Calculated properties

| crystal | space group | functional | D(E) averaged from about 0.4 eV below to about 0.4 eV above E_F [states/eV per atom] |
|---|---|---|---|
| Zr₃Cu₄Si₄ | C2/m | r2SCAN+SOC | 0.398 |
| Zr2Ni2P3 | P-1 | r2SCAN | 0.424 |